We ran HSEsol+SOC on IrPtCuGa (space group F-43m) and found that its calculated electronic band gap is 0.00 eV.
When the Pd-Au compound PdAu (space group Cm) is calculated with PET-MAD-S 1.6 (machine-learned potential), the volume per atom is 16.4 Å^3/atom.
We ran r²SCAN+D3(BJ)-ATM on HgZnCdSe<sub>3</sub> (mercury zinc cadmium selenide) (space group Cc) (ε_[010] = +1%, uniaxial) and found that its calculated lowest direct bandgap is 0.591 eV.
We ran PET-OMAD-S (machine-learned potential) on MgCdO<sub>2</sub> (magnesium cadmium oxide) (space group R-3m) and found that its volume per atom is 11.2 Å^3/atom.
In the lab, HfSi (Pnma) shows a formation enthalpy of -142.26 kJ/mol. We ran PET-OMat-S (machine-learned potential) on FeB-type hafnium monosilicide and found that its formation energy per atom is -0.81 eV/atom.
We ran PBEsol on In<sub>4</sub>N<sub>3</sub>As (space group P3m1) (ε_[0001] = -1.2%, uniaxial) and found that its volume per atom is 18.0 Å^3/atom.
When Hf<sub>2</sub>Sn<sub>3</sub>S<sub>10</sub> (hafnium tin sulfide) (space group P-3m1) is calculated with HSE06+D3(BJ), the formation energy per atom is -1.13 eV/atom.
We ran HSE06 on Al<sub>5</sub>As<sub>2</sub>P<sub>3</sub> (space group R3m) and found that its calculated electronic band gap is 1.96 eV.
We ran LDA (VWN) on the Cr-Mo-Ni compound CrMoNi<sub>8</sub> (space group P4/m) and found that its DOS near E<sub>F</sub> (about ±0.4 eV) is 1.215 states/eV per atom.
We ran vdW-DF-C09 on CuHg<sub>2</sub>InSe<sub>4</sub> (copper mercury indium selenide) (space group I-4) and found that its volume per atom is 27.1 Å^3/atom.
When SnSSe (space group I41md) is calculated with HSE06, the calculated lowest direct bandgap is 1.507 eV.
We ran PBEsol on GaAl<sub>3</sub>AsSb<sub>3</sub> (space group Amm2) (pressurized to 2 GPa) and found that its volume per atom is 26.6 Å^3/atom.